Crystal; Symmetry; Case; Theory; Result
Na2O6RuSb; R-3; bands: r2scan; constrained RPA (on r²SCAN's bands without spin); "cRPA Hubbard U for the frontier d bands 3.3 eV; on-site exchange interaction J of the frontier d bands in the constrained random-phase approximation 0.26 eV; U/W for the frontier d manifold in the constrained random-phase approximation 1.40; interionic electron-transfer cost normalised to the hopping-induced spread of the orbitals 1.65"
Li2RuNbO6; Pc; bands: pbesol; constrained RPA (on PBEsol's bands without spin); "cRPA Hubbard U for the frontier d bands 1.8 eV; on-site exchange interaction J of the frontier d bands in the constrained random-phase approximation 0.20 eV; U/W for the frontier d manifold in the constrained random-phase approximation 0.81; interionic electron-transfer cost normalised to the hopping-induced spread of the orbitals 1.09"
CuO2Zn; C2/m; bands: r2scan; constrained RPA (on r²SCAN's bands without spin); "cRPA Hubbard U for the frontier d bands 2.5 eV; U/W for the frontier d manifold in the constrained random-phase approximation 1.85; interionic electron-transfer cost normalised to the hopping-induced spread of the orbitals 2.34"
argentic fluoride; Pna21; bands: r2scan; constrained RPA (on r²SCAN's bands without spin); "cRPA Hubbard U for the frontier d bands 3.1 eV; U/W for the frontier d manifold in the constrained random-phase approximation 1.98; interionic electron-transfer cost normalised to the hopping-induced spread of the orbitals 1.95"
vanadium(IV) oxide; Pca21; bands: r2scan; constrained RPA (on r²SCAN's bands without spin); "cRPA Hubbard U for the frontier d bands 3.0 eV; on-site exchange interaction J of the frontier d bands in the constrained random-phase approximation 0.41 eV; U/W for the frontier d manifold in the constrained random-phase approximation 1.40; interionic electron-transfer cost normalised to the hopping-induced spread of the orbitals 1.15"
Li2AgO2; Immm; bands: r2scan; constrained RPA (on r²SCAN's bands without spin); "cRPA Hubbard U for the frontier d bands 2.8 eV; U/W for the frontier d manifold in the constrained random-phase approximation 2.49; interionic electron-transfer cost normalised to the hopping-induced spread of the orbitals 3.69"
BrCoI; I212121; bands: r2scan; constrained RPA (on r²SCAN's bands without spin); "cRPA Hubbard U for the frontier d bands 4.3 eV; on-site exchange interaction J of the frontier d bands in the constrained random-phase approximation 0.46 eV; U/W for the frontier d manifold in the constrained random-phase approximation 2.23; interionic electron-transfer cost normalised to the hopping-induced spread of the orbitals 3.40"